Calculations on trifluoroacetylacetone (enol) adsorbed on Ru(0001), with a quarter layer of O in hcp hollows (2×2) (coverage 0.99 per nm², intact) with r²SCAN+rVV10 yield a d_min(C_ads-Ru_surf) of 2.11 Å and a d_min(O_ads-Ru_surf) of 2.12 Å.